At the scalar-relativistic PBE0 level, a free pair of neutral strontium and molybdenum atoms (lowest state found, head-on (180° c.m. scattering), c.m. energies) (remark: not checked against measurements) shows a minimum internuclear distance at a collision energy of 1 eV of 2.327 Å, a minimum internuclear distance at a collision energy of 3 eV of 1.984 Å, a minimum internuclear distance at a collision energy of 10 eV of 1.678 Å, a minimum internuclear distance at a collision energy of 30 eV of 1.435 Å, a minimum internuclear distance at a collision energy of 100 eV of 1.155 Å and a minimum internuclear distance at a collision energy of 300 eV of 0.908 Å.

According to PBE0-D3(BJ)//ωB97X-D3(BJ), gas-phase CO⁺ formation via e⁻ + Ru(CO)(PH₃) → Ru(PH₃) + CO⁺ + 2e⁻ (remark: not checked against measurements; a ground state's spin is unsure; a species has a lower, rearranged form) has a 0 K thermochemical limit for the reaction of 16.36 eV.

According to transition-state theory on r²SCAN+rVV10 (no better than guessing on published processes), the initial uptake of tetrakis(tert-butoxo)hafnium after the inhibitor (dimethylamino)trimethylsilane (100 Pa; a layer with a one-molecule gap in each cell wherever it stays) on bare W(110) versus amorphous Si₃N₄ with 4.3 NH₂ and 4.3 NH per nm² (precursor partial pressure 10 Pa) (remark: this method missed its lab check on sticking probabilities; first steps on ideal surfaces, not a film's selectivity; one patch of a glass that a learned potential made; the slab has a lower form; this approach missed its lab check on selectivity; uptake on W(110) is rough) has a log10 of the uptake rate ratio of W(110) to Si₃N₄ at 150 °C of -1.3, a log10 of the uptake rate ratio of W(110) to Si₃N₄ at 250 °C of -1.9 and a log10 of the uptake rate ratio of W(110) to Si₃N₄ at 350 °C of -1.6.

At the B2GP-PLYP-D3(BJ)//ωB97X-D3(BJ) level, gaseous nBu (name: butyl radical) (remark: not checked against measurements; the ion is at best metastable) shows an anion vertical electron detachment energy (VEDE) of 0.34 eV.

According to transition-state theory on PBEsol with r²SCAN+rVV10's prefactor, an isolated Mo atom adsorbed at the B-type ledge of Cu(111) (triangular microfacet geometry) (remark: the same calculation in r2SCAN+rVV10 missed its lab check on barriers; the adatom is metastable, as it's lower once it enters or rearranges the surface; only a scale, as the barrier is under 3 kT) has a Γ_hop per path on the terrace at 25 °C of 3.5e+11 s⁻¹, a Γ_hop per path on the terrace at 100 °C of 4.2e+11 s⁻¹, a Γ_hop per path on the terrace at 250 °C of 5.1e+11 s⁻¹ and a Γ_hop per path on the terrace at 400 °C of 5.8e+11 s⁻¹.

At the LDA level, a parallel heterobilayer of PtS₂ on GaS with AbbA BcA stacking (atomic planes listed from the bottom, A/B/C for anions, layers strained to share one in-plane unit cell) (remark: not checked against measurements) shows a vdW gap d_vdW (atomic plane to atomic plane) of 2.816 Å, a dipole potential step (upper vacuum relative to lower vacuum) of -285.1 mV, an ω_shear (rigid layers) of 21.0 cm-1 and an interlayer breathing mode of rigid layers of 30.3 cm-1.

At the transition-state theory on ωB97M-V//r²SCAN+rVV10 with a CCSD(T) cluster correction level, the reaction N-AlMe(OiPr)* + NH3 → N-Al(NH2)(OiPr)* + CH4 (co-reactant's ligand exchange; following N-H* + AlMe2(OiPr) → N-AlMe(OiPr)* + CH4; the grafted Al is bonded to one N and two NH2 of the surface) on β-Si3N4(0001) with 6.0 NH2 and 6.0 NH per nm² (1.50 nm² cell) (remark: r2SCAN+rVV10 missed its lab check on barriers; a lower path may exist) shows a log10 of the rate constant in s⁻¹ from the adsorbed state at 300 °C of 1.4 and a log10 of the rate constant in s⁻¹ from the adsorbed state at 400 °C of 3.1.

At the r²SCAN + Boltzmann transport level, hcp Ru(11-20) under a thin melt-quenched SiO2 layer deposited with about 4 extra O atoms per nm² (layer atom density 41 per nm², sample mean (N = 2), simulation cell area 80 Å²) (remark: this method missed its lab check; a learned potential made the layer) shows a degree of diffuse electron scattering, 1 - p (0 when purely specular) of 0.831, a resistivity size-effect coefficient per surface, Δρ × t, thick-film limit, average over current directions of 6.40 μΩ cm nm, a surface-scattering contribution to the resistivity–thickness product per surface, thick-film limit, current along [0001] of 3.32 μΩ cm nm and a surface-scattering contribution to the resistivity–thickness product per surface, thick-film limit, current along [1-100] of 9.48 μΩ cm nm.